Li2ZrMoO6 (R-3), (11-20) surface, 7.6 Å film by vdW-DF2 (remark: doubtful: it includes the strain energy of another functional's geometry) -> surface energy σ 1.12 J/m²
Ag2CuIn (11-20) (P3m1, No. 156), d_slab = 6.0 Å by r2SCAN (remark: doubtful: it includes the strain energy of another functional's geometry) -> surface energy σ 0.68 J/m²
MoNi (110) (P4/mmm, No. 123), d_slab = 5.5 Å by SevenNet-l3i5 (machine-learned potential) -> surface energy σ 2.23 J/m²
D019 Mg3Cd (0001), d_slab = 10.1 Å by PBEsol (remark: doubtful: it includes the strain energy of another functional's geometry) -> surface energy σ 0.61 J/m²